With HSE06 ΔSCF on r2SCAN+rVV10 geometries, we obtain for a surface Zr atom (bonded to 6 O, and to C of the adsorbate; 1.1 Å below the adsorbate-free surface's top heavy atom) beside intact adsorbed CO on bare monoclinic ZrO2(-111) (coverage 0.75 per nm²) (remark: its lab check passed, but had no case like this; less sure for a transition metal in a compound) a Zr 3d5/2 BE shift from the substrate signal of 0.21 eV.